Computed values

formula & symmetry & system & theory & calculated minimum direct band gap [eV] \\
\hline
GeSi4C4Sn & I-4, tetragonal & +0.75% uniaxial strain along [001] & HSE06 hybrid DFT & 1.829 \\